Relaxed structures from a DFT study of C on Si's site at the threading edge (a-type) dislocation in SiC (P63mc)

They can include metastable forms and reference structures, such as a clean host or a free molecule. Learned potentials proposed many of the starting structures, and made any amorphous part.

The defect in the dipole's cell (C241Si239, charge -2), relaxed in r2SCAN:
480
Lattice="13.9724 -16.1839 0.0157 16.7774 16.1839 -0.0009 0 0 10.0766" pbc="T T T"
Si 7.482 -5.984 0.006
Si 3.007 -3.274 0.007
Si 8.904 -3.335 0.01
Si 11.857 -3.198 0.01
Si 14.908 -3.135 0.01
Si 18.052 -3.019 0.013
Si 21.309 -2.875 0.014
Si 9.951 -0.525 0.008
Si 12.969 -0.444 0.008
Si 16.03 -0.376 0.017
Si 23.315 -0.296 0.02
Si 19.126 -0.228 0.036
Si 4.046 2.114 0.008
Si 7.65 2.101 0.022
Si 22.536 2.499 0.01
Si 18.185 5.108 0.009
Si 21.18 5.173 0.02
Si 19.651 7.712 0.007
Si 22.722 7.668 0.006
Si 21.2 10.237 0.004
Si 18.171 10.337 0.003
Si 16.807 13.043 0.001
Si 4.806 -0.773 0.077
Si 7.113 -0.804 0.112
C 19.766 2.507 1.827
C 14.843 -13.964 1.897
C 10.423 -11.255 1.887
C 13.494 -11.272 1.896
C 16.628 -11.304 1.906
C 8.991 -8.605 1.884
C 12.035 -8.606 1.892
C 15.118 -8.58 1.9
C 18.236 -8.551 1.905
C 21.332 -8.528 1.907
C 7.48 -6.018 1.879
C 10.501 -5.969 1.889
C 13.53 -5.902 1.897
C 16.622 -5.829 1.901
C 19.765 -5.701 1.91
C 22.891 -5.726 1.906
C 5.957 -3.478 1.852
C 8.906 -3.371 1.886
C 3.023 -3.269 1.89
C 11.851 -3.227 1.898
C 14.885 -3.162 1.901
C 24.619 -3.078 1.905
C 18.019 -3.034 1.911
C 21.37 -2.849 1.897
C 7.296 -0.767 1.937
C 4.676 -0.683 1.927
C 1.837 -0.494 1.875
C 10.029 -0.548 1.888
C 12.961 -0.456 1.893
C 15.956 -0.392 1.903
C 26.552 -0.417 1.898
C 29.597 -0.446 1.896
C 23.52 -0.322 1.881
C 18.892 -0.116 1.859
C 4.103 2.101 1.895
C 7.502 2.059 1.904
C 10.774 2.215 1.894
C 28.514 2.25 1.889
C 13.877 2.299 1.884
C 25.497 2.303 1.875
C 16.842 2.406 1.863
C 22.573 2.444 1.874
C 5.818 4.823 1.892
C 8.975 4.891 1.9
C 12.101 4.977 1.891
C 15.157 5.038 1.883
C 24.181 5.008 1.879
C 18.171 5.083 1.884
C 21.179 5.109 1.888
C 22.718 7.634 1.881
C 10.466 7.682 1.892
C 13.563 7.699 1.888
C 16.617 7.707 1.885
C 19.653 7.679 1.884
C 21.199 10.208 1.878
C 18.179 10.324 1.886
C 12.056 10.388 1.888
C 15.141 10.372 1.887
C 16.819 13.028 1.888
C 13.766 13.058 1.888
Si 13.204 -14.861 2.525
Si 11.914 -12.164 2.522
Si 15.016 -12.179 2.521
Si 10.495 -9.498 2.523
Si 13.566 -9.49 2.524
Si 16.674 -9.48 2.524
Si 19.791 -9.494 2.524
Si 8.998 -6.871 2.524
Si 5.944 -6.836 2.524
Si 12.032 -6.838 2.525
Si 15.102 -6.772 2.525
Si 18.223 -6.685 2.526
Si 21.326 -6.651 2.528
Si 4.449 -4.258 2.517
Si 7.454 -4.303 2.517
Si 10.424 -4.217 2.523
Si 13.418 -4.113 2.527
Si 16.523 -4.008 2.53
Si 26.129 -4.004 2.533
Si 22.94 -3.864 2.542
Si 19.735 -3.784 2.539
Si 5.977 -1.776 2.512
Si 8.729 -1.625 2.522
Si 3.19 -1.506 2.534
Si 11.572 -1.438 2.523
Si 14.56 -1.37 2.524
Si 24.915 -1.299 2.53
Si 28.005 -1.347 2.529
Si 17.681 -1.224 2.535
Si 5.708 0.979 2.471
Si 9.289 1.177 2.506
Si 2.366 1.257 2.504
Si 12.444 1.319 2.515
Si 15.48 1.386 2.516
Si 23.932 1.435 2.512
Si 26.918 1.35 2.523
Si 18.391 1.529 2.487
Si 4.208 3.922 2.499
Si 7.42 3.901 2.499
Si 10.594 4.021 2.51
Si 13.685 4.087 2.514
Si 25.639 4.061 2.517
Si 16.7 4.15 2.513
Si 19.697 4.207 2.523
Si 22.642 4.162 2.525
Si 8.927 6.734 2.514
Si 24.223 6.738 2.521
Si 12.033 6.782 2.516
Si 15.101 6.805 2.518
Si 18.135 6.816 2.524
Si 21.179 6.817 2.528
Si 19.665 9.4 2.524
Si 10.47 9.513 2.516
Si 13.584 9.484 2.517
Si 16.641 9.461 2.521
Si 15.255 12.144 2.519
Si 18.267 12.073 2.523
Si 17.062 14.803 2.515
Si 21.781 -0.945 2.599
Si 21.117 1.447 2.571
C 5.96 -1.863 4.33
C 13.25 -14.866 4.425
C 11.936 -12.171 4.418
C 15.033 -12.184 4.422
C 10.504 -9.506 4.415
C 13.575 -9.495 4.421
C 16.678 -9.485 4.427
C 19.792 -9.512 4.433
C 9.001 -6.881 4.408
C 5.943 -6.84 4.405
C 12.032 -6.849 4.417
C 15.1 -6.777 4.427
C 18.221 -6.7 4.433
C 21.328 -6.678 4.436
C 4.444 -4.283 4.39
C 7.457 -4.331 4.394
C 10.422 -4.242 4.408
C 13.4 -4.125 4.423
C 16.512 -4.008 4.436
C 22.982 -3.953 4.449
C 26.159 -4.012 4.434
C 19.742 -3.815 4.443
C 8.762 -1.702 4.403
C 3.233 -1.527 4.41
C 11.543 -1.464 4.419
C 14.54 -1.386 4.421
C 28.046 -1.356 4.426
C 24.945 -1.303 4.428
C 17.69 -1.222 4.445
C 21.862 -1.234 4.396
C 5.647 1.058 4.415
C 9.261 1.175 4.423
C 2.402 1.26 4.415
C 12.387 1.308 4.42
C 26.958 1.344 4.418
C 15.414 1.376 4.416
C 23.95 1.41 4.403
C 18.314 1.586 4.387
C 21.055 1.591 4.4
C 4.211 3.929 4.41
C 7.41 3.872 4.414
C 10.578 4.008 4.415
C 13.662 4.073 4.415
C 25.655 4.05 4.412
C 16.672 4.156 4.408
C 22.651 4.176 4.403
C 19.661 4.26 4.417
C 8.922 6.714 4.418
C 24.229 6.739 4.409
C 12.031 6.766 4.416
C 15.094 6.802 4.412
C 18.121 6.828 4.408
C 21.176 6.824 4.405
C 19.663 9.395 4.403
C 10.487 9.48 4.42
C 13.594 9.477 4.415
C 16.646 9.461 4.41
C 15.281 12.137 4.412
C 18.286 12.065 4.403
C 17.11 14.79 4.412
Si 14.865 -13.97 5.045
Si 10.427 -11.271 5.042
Si 13.503 -11.281 5.041
Si 16.632 -11.307 5.038
Si 8.991 -8.618 5.043
Si 12.038 -8.616 5.043
Si 15.121 -8.581 5.042
Si 18.237 -8.555 5.043
Si 21.333 -8.535 5.045
Si 7.478 -6.039 5.044
Si 10.498 -5.985 5.044
Si 13.526 -5.907 5.045
Si 16.624 -5.819 5.046
Si 22.912 -5.756 5.047
Si 19.768 -5.703 5.04
Si 5.954 -3.524 5.047
Si 8.901 -3.426 5.05
Si 3.046 -3.284 5.036
Si 11.832 -3.24 5.044
Si 14.871 -3.158 5.045
Si 24.631 -3.072 5.045
Si 18.033 -2.999 5.048
Si 21.436 -2.894 5.041
Si 4.792 -0.699 5.001
Si 12.932 -0.47 5.046
Si 15.979 -0.385 5.037
Si 26.563 -0.427 5.042
Si 23.416 -0.348 5.018
Si 19.105 -0.021 5.008
Si 7.5 2.019 5.038
Si 4.101 2.115 5.02
Si 10.758 2.207 5.038
Si 28.531 2.236 5.044
Si 13.854 2.278 5.042
Si 25.485 2.273 5.04
Si 16.82 2.39 5.044
Si 22.533 2.402 5.02
Si 5.818 4.814 5.028
Si 8.97 4.87 5.026
Si 12.097 4.961 5.033
Si 15.149 5.024 5.037
Si 24.177 4.99 5.039
Si 18.15 5.084 5.04
Si 21.173 5.09 5.032
Si 22.715 7.62 5.042
Si 10.473 7.665 5.032
Si 13.565 7.691 5.036
Si 16.614 7.703 5.039
Si 19.649 7.668 5.041
Si 21.197 10.192 5.042
Si 18.187 10.316 5.038
Si 12.066 10.385 5.035
Si 15.151 10.368 5.037
Si 16.847 13.02 5.037
Si 13.791 13.057 5.034
Si 7.277 -1.027 5.099
Si 9.975 -0.564 5.064
Si 1.908 -0.504 5.056
Si 29.64 -0.455 5.052
Si 19.72 2.523 5.068
C 14.855 -13.965 6.939
C 10.427 -11.253 6.928
C 13.497 -11.268 6.932
C 16.624 -11.301 6.934
C 8.997 -8.59 6.924
C 12.037 -8.597 6.93
C 15.119 -8.574 6.936
C 18.235 -8.562 6.942
C 21.333 -8.538 6.945
C 7.483 -6.006 6.919
C 10.495 -5.95 6.927
C 13.527 -5.89 6.935
C 16.629 -5.816 6.943
C 19.758 -5.721 6.943
C 5.954 -3.501 6.909
C 8.873 -3.353 6.917
C 3.04 -3.28 6.906
C 11.823 -3.217 6.929
C 14.878 -3.15 6.938
C 24.593 -3.053 6.947
C 18.042 -2.996 6.947
C 5.132 -0.784 6.876
C 6.776 -0.809 6.889
C 2.027 -0.508 6.938
C 9.817 -0.549 6.941
C 12.896 -0.462 6.933
C 15.97 -0.397 6.922
C 26.549 -0.417 6.934
C 29.658 -0.45 6.94
C 23.415 -0.312 6.912
C 4.101 2.117 6.924
C 7.586 2.092 6.936
C 10.799 2.23 6.934
C 28.524 2.246 6.933
C 13.881 2.295 6.932
C 25.49 2.296 6.925
C 16.867 2.371 6.927
C 22.582 2.511 6.892
C 5.828 4.804 6.93
C 8.994 4.904 6.922
C 12.112 4.985 6.926
C 15.167 5.033 6.925
C 24.187 5.032 6.92
C 18.178 5.081 6.92
C 21.166 5.15 6.903
C 10.471 7.685 6.929
C 13.568 7.706 6.927
C 16.62 7.712 6.923
C 19.646 7.701 6.917
C 22.717 7.656 6.918
C 21.196 10.217 6.915
C 18.182 10.334 6.918
C 12.054 10.401 6.93
C 15.147 10.382 6.925
C 16.844 13.033 6.921
C 13.774 13.069 6.925
C 22.884 -5.733 6.951
C 21.33 -2.871 6.958
C 19.176 -0.102 6.963
C 19.776 2.417 6.99
Si 4.579 -2.494 7.547
Si 17.385 0.617 7.548
Si 22.106 0.856 7.534
Si 16.513 -13.105 7.567
Si 13.34 -13.049 7.564
Si 11.978 -10.372 7.562
Si 15.078 -10.38 7.562
Si 18.226 -10.418 7.564
Si 8.944 -10.332 7.563
Si 7.481 -7.725 7.564
Si 10.514 -7.71 7.564
Si 13.566 -7.683 7.563
Si 16.668 -7.645 7.564
Si 19.778 -7.587 7.564
Si 22.879 -7.575 7.57
Si 5.955 -5.188 7.565
Si 8.962 -5.101 7.569
Si 11.97 -5.003 7.564
Si 15.033 -4.946 7.565
Si 24.484 -4.852 7.567
Si 18.157 -4.832 7.565
Si 21.318 -4.748 7.568
Si 7.344 -2.549 7.571
Si 10.253 -2.331 7.565
Si 13.272 -2.251 7.563
Si 16.359 -2.171 7.563
Si 26.237 -2.19 7.566
Si 23.048 -2.074 7.564
Si 19.576 -1.971 7.561
Si 3.752 0.343 7.565
Si 8.095 0.338 7.586
Si 0.545 0.446 7.558
Si 11.252 0.453 7.568
Si 14.336 0.516 7.564
Si 25.074 0.537 7.557
Si 28.173 0.477 7.566
C 20.145 0.96 7.574
Si 5.837 2.933 7.567
Si 9.13 3.096 7.557
Si 12.288 3.192 7.559
Si 27.044 3.163 7.561
Si 15.332 3.255 7.562
Si 18.279 3.334 7.576
Si 24.082 3.29 7.557
Si 21.177 3.454 7.565
Si 7.389 5.786 7.551
Si 10.524 5.866 7.553
Si 13.62 5.917 7.557
Si 22.699 5.934 7.564
Si 16.657 5.951 7.561
Si 19.658 5.978 7.564
Si 21.186 8.501 7.562
Si 12.021 8.602 7.555
Si 15.102 8.606 7.558
Si 18.144 8.586 7.56
Si 19.727 11.155 7.558
Si 13.631 11.288 7.555
Si 16.702 11.261 7.557
Si 18.419 13.901 7.555
Si 15.371 13.96 7.553
C 20.343 0.902 9.245
C 8.939 -10.319 9.446
C 7.486 -7.703 9.444
C 5.96 -5.154 9.437
C 4.522 -2.479 9.43
C 7.4 -2.506 9.436
C 3.565 0.37 9.435
C 8.285 0.376 9.442
C 17.43 0.621 9.43
C 21.972 0.833 9.409
C 27.021 3.181 9.447
C 15.358 3.277 9.443
C 24.069 3.307 9.432
C 18.282 3.395 9.434
C 21.195 3.521 9.424
C 16.657 5.977 9.447
C 19.662 6.006 9.443
C 22.71 5.966 9.44
C 21.192 8.52 9.444
C 18.14 8.599 9.447
C 19.714 11.164 9.448
C 18.373 13.913 9.447
C 15.331 13.967 9.449
C 14.429 -15.725 9.458
C 16.487 -13.096 9.47
C 13.311 -13.037 9.459
C 11.968 -10.361 9.455
C 15.068 -10.375 9.465
C 18.226 -10.422 9.471
C 10.516 -7.7 9.453
C 13.565 -7.675 9.461
C 16.666 -7.65 9.467
C 19.776 -7.587 9.472
C 22.877 -7.574 9.474
C 8.977 -5.082 9.451
C 11.982 -4.988 9.46
C 15.042 -4.943 9.463
C 18.153 -4.852 9.469
C 24.476 -4.853 9.469
C 21.313 -4.759 9.476
C 10.297 -2.307 9.455
C 13.31 -2.237 9.461
C 16.388 -2.173 9.467
C 26.205 -2.186 9.467
C 23.022 -2.086 9.47
C 19.581 -2.037 9.484
C 11.344 0.475 9.451
C 14.39 0.533 9.455
C 25.009 0.548 9.452
C 28.115 0.487 9.458
C 5.84 2.891 9.465
C 9.156 3.112 9.465
C 12.318 3.212 9.456
C 7.388 5.783 9.459
C 10.53 5.877 9.458
C 13.627 5.931 9.451
C 12.019 8.608 9.453
C 15.098 8.619 9.451
C 13.617 11.295 9.451
C 16.688 11.272 9.451
Si 19.803 2.552 10.044
Si 14.806 -13.96 10.084
Si 13.477 -11.262 10.081
Si 16.609 -11.295 10.084
Si 10.407 -11.245 10.079
Si 8.989 -8.584 10.082
Si 12.031 -8.591 10.081
Si 15.113 -8.569 10.082
Si 18.236 -8.555 10.083
Si 21.333 -8.526 10.086
Si 10.502 -5.943 10.083
Si 13.536 -5.88 10.083
Si 16.632 -5.816 10.081
Si 19.759 -5.715 10.088
Si 22.877 -5.717 10.086
Si 5.953 -3.438 10.066
Si 24.563 -3.043 10.089
Si 1.899 -0.497 10.068
Si 26.479 -0.405 10.087
Si 29.584 -0.441 10.086
Si 10.854 2.243 10.079
Si 13.939 2.307 10.076
Si 25.441 2.305 10.074
Si 28.475 2.253 10.08
Si 16.929 2.375 10.07
Si 5.829 4.806 10.068
Si 9.009 4.919 10.076
Si 12.131 4.998 10.075
Si 15.187 5.041 10.075
Si 24.17 5.03 10.08
Si 10.473 7.697 10.072
Si 13.57 7.714 10.074
Si 16.62 7.722 10.079
Si 12.041 10.411 10.072
Si 15.133 10.39 10.076
Si 13.739 13.079 10.075

The defect in the dipole's cell (C241Si239, charge -2), relaxed in r2SCAN:
480
Lattice="13.9724 -16.1839 0.0157 16.7774 16.1839 -0.0009 0 0 10.0766" pbc="T T T"
Si 2.995 -3.263 0.004
Si 8.904 -3.305 0.013
Si 11.864 -3.194 0.008
Si 4.802 -0.777 0.049
Si 9.981 -0.523 0.014
Si 13.015 -0.456 0.006
Si 16.088 -0.414 0.014
Si 26.438 -0.407 0.015
Si 23.27 -0.289 0.049
Si 10.934 2.232 0.003
Si 19.878 2.575 0.011
Si 22.548 2.568 0.012
Si 9.054 4.88 0.009
Si 7.126 -0.799 0.118
Si 19.233 -0.291 0.055
Si 7.737 2.062 0.061
C 14.749 -13.966 1.895
C 13.463 -11.273 1.897
C 16.601 -11.324 1.906
C 10.402 -11.238 1.89
C 9.001 -8.559 1.881
C 12.03 -8.597 1.892
C 15.109 -8.6 1.9
C 18.236 -8.608 1.906
C 21.342 -8.575 1.909
C 7.486 -5.973 1.876
C 10.513 -5.943 1.887
C 13.538 -5.906 1.895
C 16.625 -5.872 1.899
C 19.752 -5.775 1.907
C 22.87 -5.748 1.909
C 5.947 -3.445 1.858
C 2.989 -3.27 1.883
C 8.928 -3.347 1.888
C 11.878 -3.22 1.895
C 14.915 -3.18 1.896
C 18.034 -3.099 1.896
C 24.545 -3.066 1.898
C 21.287 -2.919 1.913
C 7.325 -0.792 1.911
C 4.625 -0.728 1.886
C 1.779 -0.498 1.878
C 10.088 -0.539 1.887
C 13.055 -0.469 1.894
C 16.109 -0.422 1.905
C 26.42 -0.411 1.907
C 29.514 -0.446 1.899
C 19.276 -0.283 1.941
C 23.223 -0.288 1.937
C 3.956 2.11 1.867
C 7.715 2.082 1.911
C 10.914 2.218 1.888
C 14.013 2.282 1.888
C 17.034 2.344 1.88
C 25.394 2.319 1.883
C 28.431 2.253 1.892
C 19.934 2.58 1.91
C 22.478 2.563 1.909
C 5.835 4.754 1.898
C 9.033 4.886 1.908
C 12.166 4.972 1.892
C 15.223 5.016 1.886
C 18.188 5.119 1.866
C 24.202 5.079 1.867
C 21.193 5.187 1.871
C 10.485 7.675 1.895
C 13.583 7.697 1.888
C 16.619 7.724 1.88
C 19.65 7.721 1.877
C 22.728 7.689 1.876
C 21.193 10.243 1.875
C 18.159 10.34 1.881
C 12.037 10.395 1.887
C 15.121 10.384 1.884
C 16.778 13.035 1.885
C 13.714 13.067 1.884
Si 13.124 -14.86 2.528
Si 11.883 -12.158 2.525
Si 14.978 -12.19 2.526
Si 19.801 -9.567 2.526
Si 10.488 -9.473 2.524
Si 13.55 -9.494 2.526
Si 16.659 -9.515 2.525
Si 5.95 -6.775 2.521
Si 9.002 -6.82 2.523
Si 12.027 -6.825 2.525
Si 15.092 -6.798 2.525
Si 18.211 -6.759 2.526
Si 21.319 -6.715 2.529
Si 4.444 -4.216 2.52
Si 7.458 -4.248 2.519
Si 10.43 -4.187 2.528
Si 13.424 -4.116 2.525
Si 16.517 -4.06 2.525
Si 26.086 -3.992 2.529
Si 19.696 -3.911 2.532
Si 22.893 -3.893 2.533
Si 5.988 -1.728 2.529
Si 8.753 -1.591 2.545
Si 3.143 -1.52 2.537
Si 11.621 -1.43 2.523
Si 14.645 -1.387 2.524
Si 17.797 -1.307 2.528
Si 24.738 -1.283 2.532
Si 27.913 -1.341 2.529
Si 9.423 1.205 2.514
Si 2.25 1.257 2.522
Si 12.561 1.312 2.518
Si 15.618 1.362 2.519
Si 26.831 1.363 2.524
Si 18.629 1.464 2.53
Si 23.802 1.463 2.534
Si 7.492 3.831 2.519
Si 4.181 3.894 2.51
Si 10.66 4.01 2.513
Si 13.75 4.071 2.517
Si 16.775 4.125 2.516
Si 25.62 4.09 2.52
Si 19.709 4.325 2.523
Si 22.675 4.311 2.525
Si 8.954 6.699 2.516
Si 12.059 6.773 2.516
Si 15.126 6.798 2.518
Si 24.239 6.812 2.519
Si 18.14 6.857 2.518
Si 21.186 6.895 2.518
Si 19.66 9.446 2.52
Si 10.465 9.499 2.515
Si 13.577 9.487 2.516
Si 16.63 9.48 2.518
Si 18.239 12.087 2.521
Si 15.22 12.157 2.516
Si 17.003 14.809 2.516
Si 21.29 -1.051 2.581
Si 5.289 0.925 2.558
C 21.205 2.256 2.626
C 21.204 2.057 3.995
C 5.993 -1.752 4.346
C 13.155 -14.867 4.424
C 11.907 -12.164 4.421
C 14.991 -12.187 4.425
C 19.803 -9.578 4.434
C 10.495 -9.483 4.416
C 13.556 -9.496 4.422
C 16.662 -9.512 4.427
C 5.946 -6.785 4.4
C 9.003 -6.83 4.406
C 12.023 -6.835 4.417
C 15.088 -6.805 4.425
C 18.213 -6.763 4.434
C 21.319 -6.72 4.436
C 7.458 -4.274 4.391
C 4.448 -4.224 4.39
C 10.419 -4.202 4.41
C 13.409 -4.136 4.42
C 16.503 -4.072 4.429
C 26.101 -4.001 4.432
C 19.697 -3.904 4.443
C 22.896 -3.891 4.444
C 3.155 -1.554 4.406
C 8.748 -1.625 4.417
C 11.6 -1.465 4.417
C 14.6 -1.412 4.418
C 27.957 -1.355 4.423
C 17.728 -1.329 4.417
C 24.798 -1.297 4.419
C 5.13 0.938 4.353
C 9.559 1.207 4.409
C 2.23 1.267 4.422
C 12.549 1.298 4.417
C 15.55 1.344 4.413
C 26.899 1.35 4.415
C 18.492 1.437 4.411
C 23.931 1.432 4.41
C 7.466 3.773 4.422
C 4.173 3.902 4.414
C 10.656 4.008 4.416
C 13.726 4.061 4.416
C 16.748 4.11 4.415
C 25.643 4.077 4.417
C 19.678 4.329 4.395
C 22.702 4.315 4.397
C 8.94 6.68 4.419
C 12.052 6.77 4.416
C 15.117 6.788 4.413
C 24.246 6.812 4.405
C 18.129 6.857 4.403
C 21.183 6.885 4.395
C 19.661 9.44 4.399
C 10.461 9.492 4.42
C 13.58 9.48 4.414
C 16.629 9.472 4.407
C 15.236 12.147 4.409
C 18.246 12.071 4.4
C 17.035 14.791 4.409
C 21.318 -1.046 4.476
Si 13.482 -11.277 5.044
Si 16.614 -11.332 5.039
Si 10.422 -11.244 5.045
Si 9.004 -8.555 5.043
Si 12.032 -8.598 5.044
Si 15.111 -8.606 5.043
Si 18.241 -8.625 5.043
Si 21.34 -8.6 5.045
Si 7.481 -5.97 5.04
Si 10.497 -5.938 5.043
Si 13.523 -5.914 5.043
Si 16.614 -5.882 5.045
Si 19.75 -5.786 5.045
Si 22.872 -5.76 5.047
Si 5.971 -3.414 5.037
Si 3.013 -3.276 5.034
Si 8.888 -3.332 5.042
Si 11.841 -3.231 5.043
Si 14.878 -3.192 5.043
Si 18.007 -3.107 5.049
Si 4.705 -0.717 5.002
Si 7.273 -0.642 5.02
Si 12.983 -0.479 5.046
Si 16.022 -0.429 5.04
Si 26.492 -0.414 5.041
Si 19.132 -0.263 5.042
Si 23.327 -0.283 5.031
Si 7.794 1.778 5.035
Si 3.94 2.086 5.026
Si 10.932 2.212 5.034
Si 28.477 2.244 5.047
Si 13.971 2.265 5.041
Si 19.777 2.583 4.971
Si 22.636 2.566 4.971
Si 5.844 4.707 5.025
Si 9 4.806 5.026
Si 12.142 4.96 5.035
Si 15.199 5.003 5.039
Si 18.168 5.123 5.047
Si 24.219 5.088 5.049
Si 21.191 5.17 5.032
Si 10.471 7.647 5.032
Si 13.576 7.687 5.035
Si 16.615 7.721 5.038
Si 19.654 7.72 5.036
Si 22.725 7.687 5.038
Si 18.17 10.336 5.036
Si 21.202 10.255 5.037
Si 12.043 10.383 5.034
Si 15.132 10.378 5.035
Si 16.81 13.028 5.034
Si 13.745 13.06 5.033
Si 14.762 -13.972 5.05
Si 24.569 -3.072 5.05
Si 21.293 -2.917 5.055
Si 10.026 -0.559 5.052
Si 1.847 -0.504 5.05
Si 29.576 -0.451 5.051
Si 16.946 2.325 5.053
Si 25.476 2.303 5.053
C 19.799 2.577 6.845
C 22.622 2.571 6.843
C 14.798 -13.97 6.944
C 13.477 -11.27 6.935
C 16.606 -11.322 6.935
C 10.42 -11.236 6.932
C 9.004 -8.551 6.923
C 12.031 -8.587 6.931
C 15.109 -8.598 6.936
C 18.238 -8.615 6.943
C 21.343 -8.585 6.946
C 7.486 -5.967 6.915
C 10.496 -5.924 6.925
C 13.526 -5.901 6.934
C 16.621 -5.876 6.942
C 19.752 -5.781 6.947
C 22.869 -5.752 6.948
C 5.945 -3.474 6.898
C 3.015 -3.273 6.906
C 8.869 -3.318 6.914
C 11.833 -3.215 6.928
C 14.885 -3.183 6.935
C 18.021 -3.103 6.948
C 24.556 -3.068 6.949
C 5.08 -0.791 6.89
C 6.755 -0.797 6.906
C 1.976 -0.512 6.935
C 9.853 -0.545 6.943
C 12.935 -0.478 6.934
C 29.616 -0.453 6.939
C 15.983 -0.438 6.929
C 26.536 -0.422 6.932
C 19.003 -0.346 6.909
C 23.489 -0.34 6.905
C 4.04 2.106 6.933
C 7.678 2.066 6.946
C 10.896 2.222 6.933
C 28.487 2.248 6.936
C 13.967 2.276 6.933
C 16.95 2.33 6.938
C 25.483 2.308 6.937
C 5.843 4.75 6.928
C 9.035 4.875 6.923
C 12.159 4.977 6.928
C 15.21 5.018 6.928
C 18.186 5.12 6.923
C 24.208 5.086 6.925
C 21.193 5.206 6.896
C 10.483 7.669 6.928
C 13.582 7.7 6.927
C 16.622 7.729 6.921
C 19.651 7.733 6.911
C 22.727 7.704 6.913
C 21.192 10.249 6.911
C 18.169 10.348 6.916
C 12.04 10.393 6.929
C 15.133 10.389 6.923
C 16.813 13.037 6.919
C 13.739 13.066 6.923
C 21.284 -2.896 6.96
Si 4.566 -2.482 7.545
Si 7.325 -2.49 7.547
Si 20.133 0.899 7.548
Si 22.331 0.886 7.545
Si 5.866 2.872 7.547
Si 21.21 3.508 7.529
Si 16.479 -13.125 7.57
Si 13.308 -13.049 7.57
Si 18.233 -10.479 7.564
Si 11.974 -10.358 7.565
Si 15.068 -10.401 7.564
Si 8.962 -10.282 7.567
Si 7.492 -7.674 7.561
Si 10.521 -7.675 7.564
Si 13.566 -7.69 7.564
Si 16.666 -7.7 7.563
Si 19.782 -7.656 7.566
Si 5.956 -5.144 7.558
Si 8.962 -5.053 7.563
Si 11.974 -4.992 7.562
Si 15.034 -4.98 7.563
Si 18.141 -4.919 7.564
Si 24.468 -4.874 7.567
Si 21.3 -4.801 7.57
Si 10.254 -2.315 7.562
Si 13.281 -2.264 7.561
Si 16.359 -2.226 7.561
Si 26.211 -2.197 7.565
Si 19.524 -2.096 7.569
Si 23.027 -2.089 7.571
Si 3.717 0.328 7.556
Si 8.089 0.317 7.602
Si 0.509 0.441 7.557
Si 11.284 0.442 7.568
Si 14.364 0.49 7.565
Si 17.381 0.55 7.569
Si 25.104 0.535 7.566
Si 28.151 0.478 7.568
Si 9.189 3.061 7.557
Si 12.358 3.179 7.563
Si 15.399 3.235 7.568
Si 27.036 3.184 7.571
Si 18.314 3.379 7.551
Si 24.109 3.35 7.552
Si 7.411 5.723 7.551
Si 10.551 5.839 7.553
Si 13.652 5.909 7.558
Si 16.668 5.977 7.562
Si 19.672 6.021 7.558
Si 22.721 5.995 7.56
Si 21.191 8.544 7.557
Si 8.907 8.568 7.552
Si 12.026 8.588 7.553
Si 15.103 8.617 7.556
Si 18.143 8.61 7.556
Si 19.718 11.177 7.556
Si 13.615 11.286 7.553
Si 16.689 11.272 7.554
Si 18.397 13.906 7.553
Si 15.343 13.96 7.551
C 8.948 -10.28 9.445
C 7.495 -7.667 9.441
C 5.958 -5.13 9.434
C 8.986 -5.057 9.448
C 4.508 -2.485 9.425
C 7.4 -2.499 9.424
C 3.523 0.353 9.43
C 20.43 0.905 9.427
C 22.041 0.896 9.425
C 18.359 3.385 9.433
C 24.071 3.352 9.434
C 21.213 3.561 9.391
C 16.686 5.984 9.443
C 19.676 6.037 9.433
C 22.724 6.01 9.434
C 21.195 8.549 9.439
C 15.104 8.625 9.448
C 18.139 8.615 9.442
C 19.701 11.175 9.444
C 13.6 11.295 9.449
C 16.671 11.28 9.447
C 18.346 13.914 9.446
C 15.296 13.967 9.447
C 14.383 -15.733 9.46
C 16.435 -13.112 9.467
C 13.265 -13.039 9.463
C 18.228 -10.472 9.474
C 11.957 -10.352 9.457
C 15.052 -10.392 9.466
C 10.524 -7.675 9.451
C 13.568 -7.682 9.461
C 16.669 -7.692 9.467
C 19.781 -7.642 9.473
C 11.996 -4.983 9.457
C 15.054 -4.968 9.462
C 18.155 -4.906 9.466
C 24.457 -4.865 9.468
C 21.302 -4.799 9.478
C 10.318 -2.303 9.454
C 13.338 -2.25 9.458
C 16.412 -2.21 9.463
C 26.165 -2.188 9.465
C 19.583 -2.089 9.478
C 22.976 -2.085 9.477
C 8.334 0.355 9.455
C 11.404 0.462 9.453
C 14.463 0.508 9.459
C 24.972 0.55 9.468
C 28.067 0.486 9.463
C 17.526 0.571 9.468
C 5.848 2.846 9.465
C 9.241 3.09 9.46
C 12.409 3.2 9.458
C 26.991 3.195 9.455
C 15.45 3.255 9.454
C 7.412 5.733 9.462
C 10.572 5.859 9.46
C 13.675 5.924 9.453
C 8.91 8.579 9.459
C 12.03 8.6 9.454
Si 14.76 -13.968 10.084
Si 13.457 -11.266 10.084
Si 16.592 -11.324 10.086
Si 10.399 -11.225 10.083
Si 12.027 -8.579 10.082
Si 15.105 -8.593 10.083
Si 18.236 -8.616 10.083
Si 21.343 -8.586 10.087
Si 8.997 -8.541 10.08
Si 7.487 -5.942 10.08
Si 10.505 -5.916 10.082
Si 13.535 -5.888 10.082
Si 16.628 -5.865 10.081
Si 19.75 -5.785 10.084
Si 22.871 -5.756 10.086
Si 5.957 -3.41 10.07
Si 14.915 -3.162 10.081
Si 18.047 -3.083 10.078
Si 24.531 -3.054 10.08
Si 21.285 -2.933 10.085
Si 1.871 -0.497 10.069
Si 29.545 -0.441 10.087
Si 4 2.092 10.063
Si 14.019 2.29 10.08
Si 17.019 2.349 10.079
Si 25.418 2.321 10.081
Si 28.438 2.257 10.085
Si 5.843 4.735 10.073
Si 12.181 4.983 10.077
Si 15.234 5.031 10.077
Si 18.214 5.125 10.069
Si 24.186 5.087 10.071
Si 21.197 5.223 10.075
Si 10.492 7.673 10.074
Si 13.589 7.708 10.074
Si 16.629 7.735 10.075
Si 19.656 7.749 10.078
Si 22.732 7.718 10.078
Si 21.2 10.272 10.078
Si 12.035 10.402 10.07
Si 15.126 10.397 10.073
Si 18.164 10.356 10.076
Si 13.712 13.079 10.07
Si 16.787 13.051 10.075
